{"formula": "the aqueous cleavage of the Si-H bond of SiH2(OH)-H by HF2⁻", "case": "3 further explicit waters, etchant at 1 mol/L, associative path", "xc": "PBE0-D3(BJ)/SMD//B3LYP-D4", "remark": "this method missed its lab check; the change with temperature is unreliable", "log10 of the Eyring rate per bond in s⁻¹ (80 °C, 1 mol/L of etchant)": 4.1}
{"formula": "rutile stannic oxide", "case": "N incorporated on the O sublattice next to Zn incorporated on the Sn sublattice, charge 0, spin 1/2, about C1 symmetry, nucleus: O with 1 N at 1.34 Å, 1 Zn at 2.15 Å and 1 Sn at 2.27 Å, part of the defect, 1.34 Å from the atom with the most spin", "xc": "r²SCAN on HSE06 geometries", "remark": "the sign means little, as η is near 1", "quadrupole coupling eQVzz/h of ¹⁷O [MHz]": -11.9}
{"formula": "ZrS2-supported PtSSe layer (S-Pt-Se upward) in AbC AcB registry", "case": "site order bottom to top, uppercase = anion, coherently strained layers", "xc": "rev-vdW-DF2", "remark": "not checked against measurements", "valence band maximum relative to the vacuum above [eV]": -5.588, "conduction band minimum relative to the vacuum above [eV]": -4.864}
{"formula": "Ni(CH2CHCH2)2* → Ni(CH2CHCH2)* + CH2CHCH2* on N(CH3)2-precovered (2.6 nm⁻²) Ni/Si-terminated NiSi(111)", "case": "periodic surface cell of 1.16 square nanometres", "xc": "r²SCAN+rVV10//rev-vdW-DF2", "remark": "the same calculation in rev-vdW-DF2 missed its lab check on clean surfaces' barriers; the layer rearranges into a higher form than its reference, and a lower one may exist; any barrier to entering the layer is left out; no saddle was found on the path", "energy of the proposed path's top relative to the gas-phase reactant [eV]": -1.51}